Computed values

1. cubic tungsten(VI) oxide, biaxially strained by +2.4% in the (001) plane: DFT (LDA) E_strain 32.42 meV/atom, ⟨σ_∥⟩ (tension positive) 15.20 GPa
2. ordered TiGe₀.₂₅Si₁.₇₅ in C2, ε_[001] = +1.5%, uniaxial: PET-OMAD-S (machine-learned potential) E_strain 3.237 meV/atom, uniaxial stress σ (positive in tension) 4.818 GPa
3. GeBi2Te4 in R3m, +3% biaxial strain in the (0001) plane: DFT (LDA) E_strain 12.09 meV/atom, ⟨σ_∥⟩ (tension positive) 2.048 GPa
4. Co₁₀Pd₅Ni in Pm, ε_[001] = -1%, uniaxial: EAM (force field) E_strain 0.758 meV/atom, uniaxial stress σ (positive in tension) -1.956 GPa
5. Bi3Te2Se in P3m1, -2.4% biaxial strain in the (0001) plane, other dimensions held: PBE+D3(BJ) E_strain 12.64 meV/atom, ⟨σ_∥⟩ (tension positive) -2.766 GPa
6. FeSi-type cobalt monosilicide, biaxially strained by -3% in the (001) plane: GFN1-xTB (tight binding) E_strain 24.14 meV/atom, ⟨σ_∥⟩ (tension positive) -11.83 GPa
7. GeSi2O6 in C2, +0.8% biaxial strain in the (100) plane: PET-OMAD-S (machine-learned potential) E_strain 0.423 meV/atom, ⟨σ_∥⟩ (tension positive) 0.663 GPa
8. ordered Hf₀.₄Ti₀.₆N in C2/m, biaxially strained by +1% in the (001) plane: PET-MAD-S 1.6 (machine-learned potential) E_strain 3.107 meV/atom, ⟨σ_∥⟩ (tension positive) 4.721 GPa